Simulation summary

Calculations on Ni₂YB₂C in I4/mmm with WC yield a DOS near EF (about ±0.2 eV) of 0.483 states/eV per atom.